| crystal | case | functional | remark | energy of adsorption, negative when adsorption is favorable [eV] |
|---|---|---|---|---|
| Mo(NMe2)4 adsorbed on Si0.5Ge0.5(100)-(2×1), with one H on each dimer atom | coverage 0.82 per nm², intact | rev-vdW-DF2//r2SCAN+rVV10 | not checked against measurements; the gap nearly closes, so it's sensitive to the cell and method; one random arrangement of the alloy | -0.68 |
| MgCp2 adsorbed on Ge(100)-(2×1), with one Cl on each dimer atom | coverage 0.78 per nm², intact | ωB97M-V//r2SCAN+rVV10 | not checked against measurements; at best metastable, as a reacted form is lower in r2SCAN+rVV10 | -0.55 |